{"compound": "tetragonal Cr2ThSi2C(001) surface", "space_group": "P4/mmm", "method": "DFT-r2SCAN", "vacuum work function [eV]": 2.9}
{"compound": "monoclinic VNb2Se9(10-1) surface", "space_group": "P21/m", "method": "r2SCAN+rVV10", "vacuum work function [eV]": 5.1}